Simulation summary

Crystal  Space group  System  Theory  Remark  Result
CuGeO3  R-3  -  r2SCAN+U  -  net magnetic moment μ 0.0 μ_B/atom
monoclinic Ta20C19  #12  (001) surface  r2SCAN meta-GGA  -  work function Φ 3.4 eV
orthorhombic Cs4NiPtAs4  #38  -  r2SCAN meta-GGA  -  V/N 33 Å³ per atom
monoclinic MnSnSi2O6  #15  -  r2SCAN+U  -  mass density 4.40 g/cm^3; ΔE vs. competing phases 63 meV per atom
Fe2Pt7  P-31m  -  r2SCAN meta-GGA  -  net magnetic moment μ 1.0 μ_B/atom
hexagonal MgBe3S4  #186  -  HSE06 hybrid DFT  -  computed minimum direct band gap 5.09 eV; mass density 2.29 g/cm^3; ΔE vs. competing phases 71 meV per atom
ScSbO4  P2/c  -  r2SCAN+rVV10  -  modulus of rigidity 90 GPa; modulus of elasticity 232 GPa
rhombohedral Ti6Ru6OsAl  #166  (01-18) surface  r2SCAN meta-GGA  -  work function Φ 4.0 eV
hexagonal Sc3Hf2B4N3  #194  (10-14) surface  r2SCAN meta-GGA  -  work function Φ 3.5 eV
tetragonal Nb4Ru4Si7  #139  -  r2SCAN meta-GGA  -  ΔEf -0.6 eV atom⁻¹
Hf2Se3  Fddd  -  r2SCAN meta-GGA  -  computed VBM–CBM gap 0.0 eV
monoclinic Ag2CO3  -  (001) surface  r2SCAN meta-GGA  -  surface energy σ 0.3 J/m^2
tetragonal YGa2  #141  -  r2SCAN meta-GGA  -  modulus of rigidity 56 GPa; modulus of elasticity 138 GPa
Bi4AuMo2ReO16  P1  -  r2SCAN meta-GGA  -  net magnetic moment μ 0.0 μ_B/atom
orthorhombic ZnBe3Se4  #38  -  HSE06 hybrid DFT  -  computed minimum direct band gap 3.33 eV
tetragonal BaLaPt2Si6  #99  -  r2SCAN meta-GGA  -  γ (most stable face and termination) 0.78 J/m^2
triclinic La8PtUTa6O32  #1  (1-10) surface  r2SCAN meta-GGA  -  surface energy σ 1.2 J/m^2
rhombohedral Ta2SiC3  #160  -  r2SCAN meta-GGA  -  ΔEf -0.2 eV atom⁻¹
triclinic Cs6Pb5InBr18  #1  -  r2SCAN+rVV10  -  V/N 39 Å³ per atom
triclinic Ca4Pb4Mg4W3TeO24  #1  -  r2SCAN+rVV10  -  modulus of rigidity 74 GPa; modulus of elasticity 189 GPa
CsCl-type RhAl  -  (110) surface, slab: large  r2SCAN meta-GGA  -  r2SCAN-calculated hydrogen adsorption energy ΔE_H -0.51 eV
rhombohedral PdPt3Sc4O14  #166  temperature: 1600  PET-MAD, by classical dynamics  -  linear thermal expansivity α averaged over 300–1600 K in MD with a foundation potential 10.7 ppm/K
CaAl2O4  P21/c  (100) surface  r2SCAN meta-GGA  -  valence band maximum below the vacuum level 5.0 eV
Zr8C7Sb2  P-3m1  -  r2SCAN meta-GGA  -  net magnetic moment μ 0.0 μ_B/atom
tetragonal K2Zn13Te14  #115  -  r2SCAN meta-GGA  -  V/N 29 Å³ per atom
orthorhombic MgCr3N4  #65  (100) surface, slab: large  RPBE  -  H adsorption energy (RPBE) -0.39 eV; Cl adsorption energy (RPBE) -1.16 eV; DFT-RPBE ΔΔE_ads(H − Cl) 0.77 eV
tetragonal Co2W4O11Te2  #139  -  r2SCAN meta-GGA  the magnetic order is undecided  net magnetic moment μ 0.2 μ_B/atom
cubic ScPt2Cd  #225  -  r2SCAN meta-GGA  -  net magnetic moment μ 0.0 μ_B/atom
Ba2SbBr  R-3m  -  HSE06 hybrid DFT  -  computed VBM–CBM gap 1.6 eV
monoclinic B2SO6  #14  -  r2SCAN+rVV10  -  bulk elastic modulus 42 GPa
3R-CuAlO2  -  -  r2SCAN+rVV10  -  ΔEf -2.3 eV atom⁻¹
monoclinic RbInTe2  #15  -  r2SCAN+rVV10  -  ΔEf -0.9 eV atom⁻¹